MnFe4Ga in P-1, no. 2 by r²SCAN (remark: metallic, and in good metals electrons carry most of the heat) -> Pugh's ratio B/G 2.02, longitudinal sound velocity vL 5.39 km/s, sound velocity vT (shear mode) 2.94 km/s, Debye-averaged speed of sound 3.28 km/s, ΘD 421 K, minimum phonon thermal conductivity 1.2 W m⁻¹ K⁻¹
CaLaRh2Al in Imm2 by r²SCAN (remark: metallic, and in good metals electrons carry most of the heat) -> Pugh's ratio B/G 2.78, longitudinal sound velocity vL 4.40 km/s, sound velocity vT (shear mode) 2.17 km/s, Debye-averaged speed of sound 2.43 km/s, ΘD 261 K, minimum phonon thermal conductivity 0.63 W m⁻¹ K⁻¹
LiBeN in P21/c, no. 14 by r²SCAN -> Pugh's ratio B/G 1.40, longitudinal sound velocity vL 9.90 km/s, sound velocity vT (shear mode) 5.98 km/s, Debye-averaged speed of sound 6.61 km/s, ΘD 969 K, minimum phonon thermal conductivity 2.9 W m⁻¹ K⁻¹
NiInTiSe3 in P21/m by r²SCAN -> Pugh's ratio B/G 1.76, longitudinal sound velocity vL 3.33 km/s, sound velocity vT (shear mode) 1.89 km/s, Debye-averaged speed of sound 2.10 km/s, ΘD 224 K, minimum phonon thermal conductivity 0.51 W m⁻¹ K⁻¹
TiRh6Ge in P4/mmm, no. 123 by r²SCAN (remark: metallic, and in good metals electrons carry most of the heat) -> Pugh's ratio B/G 2.30, longitudinal sound velocity vL 5.96 km/s, sound velocity vT (shear mode) 3.13 km/s, Debye-averaged speed of sound 3.50 km/s, ΘD 433 K, minimum phonon thermal conductivity 1.2 W m⁻¹ K⁻¹
Rb2NaGdF6 in Fm-3m by r²SCAN -> Pugh's ratio B/G 1.87, longitudinal sound velocity vL 3.95 km/s, sound velocity vT (shear mode) 2.21 km/s, Debye-averaged speed of sound 2.46 km/s, ΘD 281 K, minimum phonon thermal conductivity 0.69 W m⁻¹ K⁻¹
VOCl3 in Pnma, no. 62 by r2SCAN+rVV10 -> Pugh's ratio B/G 2.29, longitudinal sound velocity vL 2.50 km/s, sound velocity vT (shear mode) 1.31 km/s, Debye-averaged speed of sound 1.47 km/s, ΘD 150 K, minimum phonon thermal conductivity 0.34 W m⁻¹ K⁻¹
Nb2V3Fe in P63/mmc by r²SCAN (remark: metallic, and in good metals electrons carry most of the heat) -> Pugh's ratio B/G 2.45, longitudinal sound velocity vL 6.25 km/s, sound velocity vT (shear mode) 3.21 km/s, Debye-averaged speed of sound 3.60 km/s, ΘD 438 K, minimum phonon thermal conductivity 1.2 W m⁻¹ K⁻¹
LaHfSbO6 in P-31c by r²SCAN -> Pugh's ratio B/G 2.42, longitudinal sound velocity vL 5.61 km/s, sound velocity vT (shear mode) 2.90 km/s, Debye-averaged speed of sound 3.24 km/s, ΘD 396 K, minimum phonon thermal conductivity 1.1 W m⁻¹ K⁻¹
Al2P4S13 in P-1 by r2SCAN+rVV10 -> Pugh's ratio B/G 1.75, longitudinal sound velocity vL 3.79 km/s, sound velocity vT (shear mode) 2.16 km/s, Debye-averaged speed of sound 2.40 km/s, ΘD 251 K, minimum phonon thermal conductivity 0.55 W m⁻¹ K⁻¹
C32H32N2O2 in P-1 by r2SCAN+rVV10 -> Pugh's ratio B/G 2.66, longitudinal sound velocity vL 4.10 km/s, sound velocity vT (shear mode) 2.05 km/s, Debye-averaged speed of sound 2.30 km/s, ΘD 329 K, minimum phonon thermal conductivity 1.1 W m⁻¹ K⁻¹
Y2RuGaC in P4/mmm, no. 123 by r²SCAN (remark: metallic, and in good metals electrons carry most of the heat) -> Pugh's ratio B/G 1.96, longitudinal sound velocity vL 5.57 km/s, sound velocity vT (shear mode) 3.07 km/s, Debye-averaged speed of sound 3.42 km/s, ΘD 382 K, minimum phonon thermal conductivity 0.92 W m⁻¹ K⁻¹